Calculated properties

Crystal & System & Method & Remark & Net s spin on the atom (in its PAW sphere) [electrons] & Net p spin on the atom (in its PAW sphere) [electrons] & Net d spin on the atom (in its PAW sphere) [electrons] \\
\hline
amorphous-phase InGaZnO$_{4}$ & Zn atom (neighbours O at 1.97, 1.99 and 2.00 Å; H at 1.63 Å; nearest metal Zn at 2.71 Å; 1.63 Å from the defect) at an O vacancy holding two H (charge +1; as two H on metals; the missing O was bonded to 1 Ga and 3 Zn; nearest metals Zn at 1.8 Å, Zn at 1.9 Å, Zn at 2.6 Å, Ga at 3.1 Å and In at 3.4 Å) & HSE06 on r²SCAN geometries & a learned potential made the glass; the structure isn't a minimum in HSE06; this form is never the stable one in HSE06 & 0.009 & 0.013 & 0.004 \\